Calculated properties

- Ta13Sn3 in Amm2, 119Sn Mössbauer spectrum: r2SCAN meta-GGA average isomer shift relative to CaSnO3 or SnO2 1.48 mm/s
- K2ThGe2O6 in C2/m: r²SCAN with spin–orbit coupling spin-splitting energy ΔE (VB) 0.00 meV, valence-band spin-splitting coefficient α 0.00 eV Å, conduction band spin-splitting energy 0.00 meV, conduction-band spin-splitting coefficient α 0.00 eV Å
- BaZnGa in Imm2: r2SCAN meta-GGA formation energy from the elements -0.37 eV per atom
- Ca2NiAsN in P4/mmm: r2SCAN meta-GGA (ρλ)_max (worst transport axis) 87.2 ×10⁻¹⁶ Ω m², current spin polarization -2 %
- CrNi4 in I4/m: r2SCAN meta-GGA logarithmic volume derivative of the magnetic moment 1.92, incompressibility K 200 GPa
- La2RhIr3P4 in P-4m2: r2SCAN meta-GGA nearest-neighbour Ir–P distance 2.36 angstrom, nearest-neighbour Rh–P distance 2.48 angstrom, nearest-neighbour La–P distance 3.14 angstrom
- Ca2Pd3PtSb4 in P-4m2: r2SCAN meta-GGA (ρλ)_max (worst transport axis) 27.9 ×10⁻¹⁶ Ω m²
- La3CoIn3Sn2 in P-62m: r2SCAN meta-GGA ħω_p 1.96 eV, v_F,rms 3.53 ×10⁵ m/s, electrical resistivity times electron MFP 48.2 ×10⁻¹⁶ Ω m², minimum unscreened plasma frequency 1.94 eV, largest intraband plasma frequency 1.99 eV, electrical resistivity times electron mean free path (ρ·λ) for transport along the best axis 47.4 ×10⁻¹⁶ Ω m²
- NaMoP2O7 in P2_1/c: r²SCAN+U shear modulus of elasticity 41.0 GPa, Young's modulus (Y) 102 GPa, Poisson's ratio ν 0.25, crystal density 3.53 g/cm3, incompressibility K 66.5 GPa, A^U 1.3
- FrBaNbS4 in P2_1/m: r²SCAN+rVV10 shifted to the HSE06 gap 589 nm refractive index for polarization 33° off the c-axis 2.27, refractive index n_b at 589 nm 2.34, refractive index at 589 nm for light polarized at 12° to a 2.38
- Y6ScIn3 in P2_1/m: r2SCAN meta-GGA formation energy from the elements -0.37 eV per atom
- Y2NiB10 in Pbam: r2SCAN meta-GGA N(E_F) 0.16 per eV per atom
- La3Ru3Zn8 in Immm: r2SCAN meta-GGA ħω_p 3.24 eV, v_F,rms 3.93 ×10⁵ m/s, electrical resistivity times electron MFP 19.7 ×10⁻¹⁶ Ω m², minimum unscreened plasma frequency 2.49 eV, largest intraband plasma frequency 4.16 eV, electrical resistivity times electron mean free path (ρ·λ) for transport along the best axis 12.8 ×10⁻¹⁶ Ω m²
- GdInTeO6 in P312: r2SCAN meta-GGA hull distance 37 meV atom⁻¹, cohesive energy of the solid 4.97 eV per atom, crystal density 6.77 g/cm3, formation enthalpy with spin-orbit coupling -2.104 eV per atom
- Ta6Ga5 in P6_3/mmc: r2SCAN meta-GGA colour parameter L* 77, CIELAB red-green coordinate a* 0.00, b* 4, CIE 1976 a,b chroma 4
- Y2GeCl2 in R-3m: r²SCAN with spin–orbit coupling spin-splitting energy ΔE (VB) 0.00 meV, valence-band spin-splitting coefficient α 0.00 eV Å, conduction band spin-splitting energy 0.00 meV, conduction-band spin-splitting coefficient α 0.00 eV Å
- K2Cu3(SeO3)4 in P-1: r2SCAN meta-GGA ratio of bulk modulus to shear modulus 1.64, longitudinal wave speed c_L 3.49 km/s, transverse wave speed c_T 2.03 km/s, average speed of sound 2.25 km/s, Debye temperature 273 K, κ_L,min 0.70 W m-1 K-1
- LiTaF6 in R-3: HSE06 hybrid DFT calculated bandgap energy 8.66 eV
- Ba2SrSn2Sb4 in C2/m: r²SCAN+rVV10 nearest-neighbour Sn–Sb distance 2.97 angstrom, nearest-neighbour Sr–Sb distance 3.41 angstrom, nearest-neighbour Ba–Sb distance 3.53 angstrom
- AcOBr in P4/nmm: r2SCAN meta-GGA electron effective mass m_n* (density of states) 0.53 mₑ, N_c at room temperature 9.6e+18 cm⁻³, splitting between the lowest and second-lowest conduction bands 0.58 eV, m_h* 1.5 mₑ, valence band DOS mass 2.9 mₑ, effective density of states in the valence band at room temperature 1.2e+20 cm⁻³
- La3Pd2In9 in Immm: r2SCAN meta-GGA (ρλ)_max (worst transport axis) 52.3 ×10⁻¹⁶ Ω m²
- Sr2CaI6 in C2/m: r²SCAN+rVV10 m_e* 0.64 mₑ
- KBa2Os3O12 in R-3m: r2SCAN meta-GGA current spin polarization -100 %
- Fe5Co3 in C2/m: r2SCAN meta-GGA magnetic moment per atom 2.43 μ_B/atom
- Rb4NaZn3F12 in Im-3m: r2SCAN meta-GGA ħω_p 1.04 eV, v_F,rms 1.32 ×10⁵ m/s, electrical resistivity times electron MFP 63.6 ×10⁻¹⁶ Ω m², current spin polarization -100 %
- La2NiAuC in P4/mmm: r2SCAN meta-GGA ħω_p 4.37 eV, v_F,rms 4.44 ×10⁵ m/s, electrical resistivity times electron MFP 12.2 ×10⁻¹⁶ Ω m², minimum unscreened plasma frequency 3.89 eV, largest intraband plasma frequency 5.20 eV, electrical resistivity times electron mean free path (ρ·λ) for transport along the best axis 8.33 ×10⁻¹⁶ Ω m²
- HgZn3(CO3)4 in R32: r2SCAN meta-GGA hull distance 14 meV atom⁻¹, cohesive energy of the solid 4.89 eV per atom, crystal density 5.17 g/cm3, formation enthalpy with spin-orbit coupling -1.419 eV per atom
- wurtzite InN in P63mc: HSE06 hybrid DFT calculated smallest direct band-gap energy E_g,dir 0.67 eV, calculated band-gap energy (incl. SOC) 0.67 eV, calculated spin-orbit-corrected direct band-gap energy 0.67 eV; vs expt.: band gap 0.7 eV (300 K, direct), band gap 0.7 eV (approximate)
- Ni2AlSi in P2_1: r2SCAN meta-GGA ħω_p 4.20 eV, v_F,rms 4.64 ×10⁵ m/s, electrical resistivity times electron MFP 14.5 ×10⁻¹⁶ Ω m², minimum unscreened plasma frequency 4.00 eV, largest intraband plasma frequency 4.34 eV, electrical resistivity times electron mean free path (ρ·λ) for transport along the best axis 13.5 ×10⁻¹⁶ Ω m²
- La2AuO4 in Cmce: r2SCAN meta-GGA K_0 123 GPa
- Sc11Ag4Zn9 in Cmmm: r2SCAN meta-GGA average atomic basin volume of scandium from Bader analysis 12.2 Å3, average atomic basin volume of silver from Bader analysis 26.0 Å3, average atomic basin volume of zinc from Bader analysis 23.8 Å3
- Sr2AgAu6Si in C2/m: r2SCAN meta-GGA Im ε_inter at ħω = 3 eV 6.2, Im ε_inter at ħω = 5 eV 4.5